Computed values

Task: estimate the DFT (r2SCAN) result for a Nb-on-vanadium substitution (6-fold site) in V-Ni compound V7Ni6 [#166] (substituted fraction x = 1/28).
Answer: average DOS within approximately ±0.4 eV of the Fermi level 1.173 states/eV per atom

Task: estimate the DFT (r2SCAN) result for an Al-on-Pd substitution (11-fold site) in hexagonal palladium silicide (8.33% Al doping).
Answer: average DOS within approximately ±0.4 eV of the Fermi level 0.229 states/eV per atom

Q: What does hybrid DFT (HSE06) give for an Au-on-Cu substitution in Y-Rh-Cu compound Y2Rh3Cu [#166] (substituted fraction x = 1/4)?
A: The average DOS within approximately ±0.4 eV of the Fermi level is 0.565 states/eV per atom.

Q: What does hybrid DFT (HSE06) give for a neutral Hf-on-Al antisite (site 2 of 4) in Sc3HfAl8 [Cm] (36-atom cell)?
A: The average DOS within approximately ±0.4 eV of the Fermi level is 0.431 states/eV per atom.

Task: estimate the DFT (r2SCAN) result for Y3IrRhPtZn3 [#143].
Answer: average DOS within approximately ±0.4 eV of the Fermi level 0.525 states/eV per atom

Q: What does hybrid DFT (HSE06) give for In2SbSe [#12]?
A: The average DOS within approximately ±0.4 eV of the Fermi level is 0.263 states/eV per atom.

Q: What does DFT-PBEsol give for a Sb-on-Sc substitution in ScTaN2 (scandium tantalum nitride) [#194] (substituted fraction x = 1/8)?
A: The average DOS within approximately ±0.4 eV of the Fermi level is 0.056 states/eV per atom.

Q: What does r²SCAN+SOC give for a neutral Sc vacancy defect in Sc-Ti-Ru compound ScTi2Ru3 [#123] (54-site supercell) (remark: doubtful)?
A: The average DOS within approximately ±0.4 eV of the Fermi level is 0.431 states/eV per atom.